DFT results

Compound	Space group	Theory	Remark	Result
Mn1 S14 Si2 Y6	P3, #143	r²SCAN	-	CBM effective mass 1.00 m_e
CuCoF4	Cmmm	HSE06	-	calculated minimum direct band gap 3.67 eV
As2 Cu1 Y1	P4/nmm, #129	r²SCAN	-	average interband contribution to Im(ε) in the 800–2500 nm range 15
C2 O6 Rh1 Tl1	R-3, #148	r²SCAN	-	Tl-site Vzz -15.1 ×10²¹ V/m²; (Vxx − Vyy)/Vzz at the Tl site 0.00; Rh-site Vzz -0.52 ×10²¹ V/m²; (Vxx − Vyy)/Vzz at the Rh site 0.00; C-site Vzz 2.62 ×10²¹ V/m²; (Vxx − Vyy)/Vzz at the C site 0.00
C13H9ClN4OS	P-1, #2	r2SCAN+rVV10	-	Bader volume averaged over C sites 9.3 Å3; Bader volume averaged over H sites 6.1 Å3; Bader volume averaged over O sites 14.5 Å3; Bader volume averaged over N sites 15.2 Å3; Bader volume averaged over S sites 25.4 Å3; Bader volume averaged over Cl sites 28.3 Å3
Ag3 Te1	Pm-3m, #221	r²SCAN	-	ħω_p (intraband, unscreened) 5.75 eV; position of the lowest plasmon resonance 12.21 eV; interband threshold energy Eib 0.85 eV; solar energy absorption of an opaque layer 45 %; T_lum (film thickness 10 nm) 16 %; average interband contribution to Im(ε) in the 800–2500 nm range 2.9
Au8 Mg2 Sn1	Immm, #71	r²SCAN	-	Au–Sn nearest-neighbor distance 2.71 Å; Mg–Au nearest-neighbor distance 2.77 Å; smallest gold–gold separation d_min 2.81 Å
C10H9I3N2	P-1, #2	r2SCAN+rVV10	-	CBM effective mass 0.42 m_e
F4 K1 Sm1	Pnma, #62	r2SCAN shifted to the HSE06 gap	4f levels left out	direct optical absorption onset E_onset at 1 μm⁻¹ 9.64 eV; calculated optical absorption onset relative to Eg 0.10 eV; direct optical absorption onset E_onset at 10 μm⁻¹ 10.22 eV; direct optical absorption coefficient α at λ = 589 nm 0.00 per μm; ideal PCE at 0.5 μm absorber thickness (direct transitions only) 0.0 %
Mo1 Ru1 V14	P4/mmm, #123	r²SCAN	-	mean atomic volume 13.4 Å³ per atom
Hf1 Zn4 Zr3	P4/mmm, #123	r²SCAN	-	number of electrons in occupied 5d states per Hf atom 3.6; occupied Hf 5d band center relative to the Fermi level -1.98 eV; number of electrons in occupied 4d states per Zr atom 3.5; occupied Zr 4d band center relative to the Fermi level -1.72 eV; number of electrons in occupied 3d states per Zn atom 9.9; occupied Zn 3d band center relative to the Fermi level -7.33 eV
As1 Ni9 Ti2	P4/mmm, #123	r²SCAN	-	Ti-site Vzz 0.24 ×10²¹ V/m²; (Vxx − Vyy)/Vzz at the Ti site 0.00; Ti NQCC (absolute value) 1.42 MHz; highest Ti NQR frequency 0.305 MHz; As-site Vzz 2.94 ×10²¹ V/m²; (Vxx − Vyy)/Vzz at the As site 0.00
Ca1 Ir2 Ta1	P4/mmm, #123	r²SCAN	-	number of electrons in occupied 5d states per Ta atom 3.8; occupied Ta 5d band center relative to the Fermi level -4.17 eV; number of electrons in occupied 5d states per Ir atom 8.1; occupied Ir 5d band center relative to the Fermi level -3.20 eV
Ge1 Li2 O5 V1	P4/nmm, #129	r2SCAN+U shifted to the HSE06 gap	-	direct optical absorption onset E_onset at 1 μm⁻¹ 4.09 eV; calculated optical absorption onset relative to Eg 0.35 eV; direct optical absorption onset E_onset at 10 μm⁻¹ 6.29 eV; direct optical absorption coefficient α at λ = 589 nm 0.00 per μm; ideal PCE at 0.5 μm absorber thickness (direct transitions only) 0.1 %
Cu3 Po2 Se2 Ta1	Cmm2, #35	r2SCAN with spin–orbit coupling	-	valence-band spin splitting 21 meV; k-linear spin-splitting coefficient of the valence band 0.53 eV Å; spin splitting of the conduction band 31 meV; coefficient α of the linear-in-k spin splitting in the conduction band 0.49 eV Å
Ce1 N2 Nd1	R-3m, #166	r²SCAN	-	Ce–N nearest-neighbor distance 2.51 Å; Nd–N nearest-neighbor distance 2.59 Å